Computed values

Crystal; Symmetry; System; Functional; Remark; Result; measured
CsPbBrCl2 perovskite; P4/mmm, #123; -; PBEsol; -; formation energy per atom -1.49 eV atom⁻¹; -
trigonal Ga2 N1 P1; P3m1, #156; (11-20) facet, 3.5-Å-thick slab; PBE+D3(BJ); doubtful: it includes the strain energy of another functional's geometry; surface energy 0.82 J/m^2; -
eta-AuSn4; Ccce, #68; (001) facet, 6.6-Å-thick slab; MACE-MPA-0 (machine-learned potential); -; surface energy 0.37 J/m^2; -
Hf3ZrO8; I-42m; neutral Hf vacancy (site 1 of 2), 24-atom cell, from the pure elements; LDA; doubtful: it includes the strain energy of another functional's geometry; E_form 13.95 eV; -
ordered SiSe1.5S0.5; -; sheet; PBEsol; doubtful: it includes the strain energy of another functional's geometry; formation energy per atom -0.46 eV atom⁻¹; -
1T-platinum(IV) selenide; -; sheet, 2 layers thick; PBE+D3(BJ); -; ionisation energy 4.80 eV; -
body-centered cubic vanadium metal; -; (110) facet, 4.2-Å-thick slab; PBEsol; -; surface energy 2.73 J/m^2; V (bcc, Im-3m): mean surface energy = 2.5 J/m²
trigonal Al2 N1 P1; P3m1, #156; -; PBEsol; -; "lattice parameter a 3.460 Å; length of lattice vector c 5.764 Å"; -
rhombohedral Ga1 Lu3 O6; R-3, #148; cadmium incorporated on the gallium sublattice (site 2 of 2), 1 out of 4; r²SCAN; -; "total spin magnetic moment of the cell 1 μ_B; highest spin moment of any atom 0.101 μ_B"; -
cubic Al (aluminium); Fm-3m, #225; (110) facet, 17.0-Å-thick slab; PBE; doubtful; N(E) within ~0.2 eV of E_F 0.505 states/eV per atom; -
TaNbAsP; Imm2; -; PBEsol; doubtful: it includes the strain energy of another functional's geometry; formation energy per atom -0.86 eV atom⁻¹; -
monoclinic Ga2 S1 Se1 Te1; Cc, #9; -; PBEsol; -; electron effective mass 0.15 mₑ; -